Simulation summary

The etch step (*O)3SiCl + HF(g) + H2O(g) → (*O)3SiF + HCl(g) + H2O(g) (HF replacing Cl, with H2O as the proton's relay) on α-cristobalite SiO2(101) with 4.9 single silanols per nm² (1.63 nm² cell) was studied in transition-state theory on HSE06-D3(BJ)//r2SCAN+rVV10 with a CCSD(T) cluster correction (remark: r2SCAN+rVV10 missed its lab check on barriers), where its log10 of the elementary-step rate constant in s⁻¹ from the adsorbed state at T = 25 °C equals -9.3, its log10 of the elementary-step rate constant in s⁻¹ from the adsorbed state at T = 250 °C equals -0.1 and its log10 of the elementary-step rate constant in s⁻¹ from the adsorbed state at T = 600 °C equals 4.8.

Within optB88-vdW on rev-vdW-DF2 geometries, an ordered monolayer of the sulfonic acid C10H5F17O3S (R-SO3H → RSO3* + ½ H2, R = 1H,1H,2H,2H-perfluorodecyl) on clean Ta(110) (remark: this kind of calculation missed its lab check) is found to have a surface coverage that minimizes the energy per molecule (out of 2.61, 3.26 and 3.72) of 3.26 molecules/nm².